1. methylated amorphous SiO2 with 2.8 Si-CH3/nm² and 1.4 OH/nm² (model of SiOCH), bis(ethylcyclopentadienyl)ruthenium adsorbed on a full inhibitor layer of butyltrihydroxysilane (bound by Si(nBu)(OH)3 → SiC4H11O3* + H*; 2.8 per nm²), 1.45 nm² cell, gas at 10 Pa: transition-state theory on ωB97M-V//r2SCAN+rVV10 (remark: not checked against measurements; one patch of a glass that a learned potential made; the slab may have a lower form; with estimated vibrations) lg θ_eq for molecular adsorption at 250 °C, with no reactions considered -6.5